Simulation summary

wurtzite AlN [P63mc], Sb on N's site, charge +3, spin 3/2, about C3v symmetry, nucleus: Sb with 4 Al at 2.54 to 2.55 Å, part of the defect and with the most spin by PBEsol on HSE06 geometries (remark: the ground state is unsure) => ¹²¹Sb NQCC 60.5 MHz, Voronoi spin population of the atom 1.191 electrons